Computed values

r2SCAN predicts that triclinic Mg9PdSi10P20 [P1, #1] has a density of 2.45 g/cm³, an energy above competing phases of 60 meV/atom and a cohesive energy of 3.80 eV/atom.

r2SCAN predicts that the (101) surface plane of orthorhombic Ba4GeO [Cmcm, #63] has a surface energy of 0.3 J/m2.

r2SCAN gives the (210) surface plane of tetragonal Ta2Co2AlGe [P-4m2, #115] a surface energy of 2.3 J/m2.

r²SCANh gives Cu2ZnSiSe2S2 [P-4c2] an energy of formation of -0.6 eV/atom.

r2SCAN gives Pd2Ga2Al [P-3m1] an energy of formation of -0.6 eV/atom.

r2SCAN gives the (103) surface plane of tetragonal Zr3Pt2CuIn2Sb [I-4m2, #119] (remark: may be polar) a surface energy of 1.6 J/m2.

r2SCAN gives the (001) surface plane of orthorhombic La3Pd4Sb4 [Immm, #71] a work function of 3.0 eV.

the study of doping limits (r²SCAN, against HSE06's band edges) gives trigonal Cu2ZnO2 [P3_121, #152] a p-type doping limit above the valence-band top of -0.45 eV and a n-type doping limit below the conduction-band bottom of 0.69 eV.

r2SCAN predicts that cubic perovskite BaRuO3 has a bulk modulus of 176 GPa.

HSE06 predicts that triclinic Ba9Sn11O30 [P1, #1] has a theoretical band gap of 1.9 eV.

r2SCAN gives orthorhombic Tl2Ta4O11 [C222_1, #20] an energy of formation of -2.7 eV/atom.

r²SCAN+rVV10 predicts that monoclinic Sc2Hf3N6 [C2/m, #12] (no spin) has an energy of formation of -1.9 eV/atom.

r²SCAN+rVV10 gives the (10-11) surface plane of rhombohedral Ba3Pt2 [R-3, #148] a work function of 2.5 eV.

In experiments on ZnS (zincblende, F-43m), the band gap is 3.66 eV (300 K, direct). G0W0 with spin-orbit coupling gives ZnS [R3m] a theoretical band gap of 3.7 eV.

r2SCAN predicts that the (0001) surface plane of rhombohedral CaCoSi2 [R-3m, #166] has a surface energy of 1.1 J/m2.

r2SCAN gives the (0001) surface plane of hexagonal KTi2CO2 [P6_3/mmc, #194] a surface energy of 0.6 J/m2.